DFT results

| compound | system | functional | remark | result |
|---|---|---|---|---|
| bare (111) face of copper | reaction [C3H7Cl2Si]* + HfCp(NMe2)3 → NMe2* + [C3H7Cl2Si]Hf(C5H5)(NMe2)2* (HfCp(NMe2)3 = (cyclopentadienyl)tris(dimethylamido)hafnium) at a full inhibitor layer of trichloro(propyl)silane (bound by Si(nPr)Cl3 → SiC3H7Cl2* + Cl*; 2.0 per nm²), surface cell area 1.48 nm², p = 10 Pa | transition-state theory on optB88-vdW//r²SCAN+rVV10 | not checked against measurements; an unconfirmed saddle; with estimated vibrations | log10[k(250 °C)/s⁻¹] for the adsorbed precursor state reacting -1.0 |
| OH-terminated amorphous SiO2 (4.1 OH nm⁻²) | reaction O-[C3H9Si]* + Ru(acac)3 → O-Ru(acac)2* + [C3H9Si]acac (Ru(acac)3 = tris(acetylacetonato)ruthenium) at a full inhibitor layer of (dimethylamino)trimethylsilane (bound by SiMe3(NMe2) + H* → SiC3H9* + C2H7N; 2.8 per nm²), surface cell area 1.45 nm², p = 10 Pa | transition-state theory on rev-vdW-DF2//r²SCAN+rVV10 | not checked against measurements; crowded by its periodic images; from a constrained structure, not a true saddle; one patch of a glass that a learned potential made; the slab has a lower form; with estimated vibrations | log10[k(250 °C)/s⁻¹] for the adsorbed precursor state reacting -31.7 |
| amorphous TiO2 with 4.1 OH per nm² | reaction MoCl5 → MoCl4* + Cl* at a full inhibitor layer of acetic acid (bound by AcOH + OH* → C2H3O2* + H2O; 4.1 per nm²), less one molecule per cell,, 1.46 nm² cell, gas at 10 Pa | transition-state theory on optB88-vdW//r²SCAN+rVV10 | not checked against measurements; one patch of a glass that a learned potential made; with estimated vibrations | log10[k(400 °C)/s⁻¹] for the adsorbed precursor state reacting 7.2 |
| OH-terminated amorphous HfO2 (6.7 OH nm⁻²) | reaction O-H* + HfCl4 → O-HfCl3* + HCl at a full inhibitor layer of ethanethiol (bound by EtSH + OH* → C2H5S* + H2O; 3.3 per nm²), less one molecule per cell,, surface cell area 1.19 nm², p = 10 Pa | transition-state theory on HSE06-D3(BJ)//r²SCAN+rVV10 | not checked against measurements; one patch of a glass that a learned potential made; with estimated vibrations | log10[k(250 °C)/s⁻¹] for the adsorbed precursor state reacting -2.6 |
| bare (110) face of tungsten | reaction Ru(PhEt)(Et-chd) → Ru(PhEt)* + Et-chd* (Ru(PhEt)(Et-chd) = (1-ethyl-1,4-cyclohexadiene)(ethylbenzene)ruthenium), surface cell area 1.13 nm², p = 10 Pa | transition-state theory on optB88-vdW//r²SCAN+rVV10 | r2SCAN+rVV10 missed its lab check on sticking probabilities; crowded by its periodic images; from a constrained structure, not a true saddle; the adsorbed molecule has a nearly broken bond; with estimated vibrations | log10[k(250 °C)/s⁻¹] for the adsorbed precursor state reacting 8.5 |
| bare (0001) face of cobalt | reaction [C5H14NSi]* + Hf(NMe2)4 → NMe2* + [C5H14NSi]Hf(NMe2)3* (Hf(NMe2)4 = tetrakis(dimethylamido)hafnium) at a full inhibitor layer of (dimethylamino)trimethylsilane (bound by SiMe3(NMe2) → SiC5H14N* + ½ H2; 2.0 per nm²), surface cell area 1.47 nm², p = 10 Pa | transition-state theory on rev-vdW-DF2//r²SCAN+rVV10 | not checked against measurements; a structure isn't fully relaxed; from a constrained structure, not a true saddle; with estimated vibrations | log10[k(250 °C)/s⁻¹] for the adsorbed precursor state reacting -13.2 |
| Cu2O(100) model of the Cu native oxide, with 5.6 bridging OH sites per nm² | reaction [C4H9S]* + MoCl5 → Cl* + [C4H9S]MoCl4 at a full inhibitor layer of butanethiol (bound by BuSH + OH* → C4H9S* + H2O; 5.6 per nm²), less one molecule per cell,, surface cell area 1.43 nm², p = 10 Pa | transition-state theory on optB88-vdW//r²SCAN+rVV10 | not checked against measurements; from a constrained structure, not a true saddle; the products lie above the transition state; with estimated vibrations | log10[k(400 °C)/s⁻¹] for the adsorbed precursor state reacting 2.7 |
| bare Mo(110) | reaction MoOCl4 → MoOCl3* + Cl* at a full inhibitor layer of butylphosphonic acid (bound by BuPO3H2 → PC4H10O3* + ½ H2; 5.9 per nm²), 1.54 nm² cell, gas at 10 Pa | transition-state theory on rev-vdW-DF2//r²SCAN+rVV10 | not checked against measurements; each molecule is taken to wait as the bound ion; from a constrained structure, not a true saddle; the adsorbed precursor is ionized, so this holds only at about one per cell; with estimated vibrations | log10[k(400 °C)/s⁻¹] for the adsorbed precursor state reacting -42.3 |
| amorphous Si3N4 with 4.3 NH2 and 4.3 NH per nm² | reaction [C5H7O2]* + HfCp(OMe)3 → OMe* + [C5H7O2]Hf(C5H5)(OMe)2 (HfCp(OMe)3 = (cyclopentadienyl)trimethoxohafnium) at a full inhibitor layer of acetylacetone (enol) (bound by Hacac + NH2* → C5H7O2* + NH3; 3.4 per nm²), less one molecule per cell,, 1.16 nm² cell, gas at 10 Pa | transition-state theory on rev-vdW-DF2//r²SCAN+rVV10 | not checked against measurements; an unconfirmed saddle; its edge-sharing tetrahedra may be unusually reactive; one patch of a glass that a learned potential made; the slab has a lower form; with estimated vibrations | log10[k(250 °C)/s⁻¹] for the adsorbed precursor state reacting -13.7 |
| native oxide of tungsten, modeled as amorphous WO3 with 4.1 OH per nm² | reaction MoCl5 → MoCl4* + Cl* at a full inhibitor layer of bis(dimethylamino)dimethylsilane (bound by SiMe2(NMe2)2 + 2 H* → SiC4H13N* + C2H7N; 2.0 per nm²), less one molecule per cell,, surface cell area 1.46 nm², p = 10 Pa | transition-state theory on optB88-vdW//r²SCAN+rVV10 | not checked against measurements; an unconfirmed saddle; one patch of a glass that a learned potential made; with estimated vibrations | log10[k(400 °C)/s⁻¹] for the adsorbed precursor state reacting 5.7 |
| bare Ru(0001) | reaction Hf(NEtMe)4 → Hf(NEtMe)3* + NEtMe* (Hf(NEtMe)4 = tetrakis(ethylmethylamido)hafnium) at a full inhibitor layer of butanethiol (bound by BuSH → C4H9S* + ½ H2; 5.7 per nm²), less one molecule per cell,, 1.57 nm² cell, gas at 10 Pa | transition-state theory on optB88-vdW//r²SCAN+rVV10 | not checked against measurements; from a constrained structure, not a true saddle; with estimated vibrations | log10[k(250 °C)/s⁻¹] for the adsorbed precursor state reacting -38.9 |
| disordered RuO2 layer on Ru(0001), with 3.8 OH per nm² (a model of ruthenium's native oxide) | reaction Hf(NMe2)4 → C8H23HfN4* + H* (by C-H scission; Hf(NMe2)4 = tetrakis(dimethylamido)hafnium) at a full inhibitor layer of (dimethylamino)trimethylsilane (bound by SiMe3(NMe2) + H* → SiC3H9* + C2H7N; 2.5 per nm²), surface cell area 1.57 nm², p = 10 Pa | transition-state theory on rev-vdW-DF2//r²SCAN+rVV10 | not checked against measurements; its electronic state is in doubt; one patch of a glass that a learned potential made; with estimated vibrations | log10[k(250 °C)/s⁻¹] for the adsorbed precursor state reacting -4.8 |